Computed values

rhombohedral Mg$_{3}$ScGaO$_{6}$ (No. 160) by r²SCAN (remark: doubtful: it includes the strain energy of another functional's geometry) → E$_{f}$ -3.0 eV/atom
SiO2 (C2) by GGA-PBE (remark: doubtful: it includes the strain energy of another functional's geometry) → E$_{f}$ -2.6 eV/atom; vs measured: SiO2 (alpha quartz, P3121): formation enthalpy -910.7 kJ/mol (single crystal, 298.15 K)